Simulation summary

Q: What does r²SCAN with semicore states give for a Zn atom (bonded to 4 O at 1.94 to 2.00 Å) in a-InGaZnO4 (cooling rate 270 K/ps) (non-defective cell, melt-quench realization 4) (remark: such values missed their lab check; a learned potential made the glass)?
A: The QCC C_Q for Zn-67 is -12.5 MHz.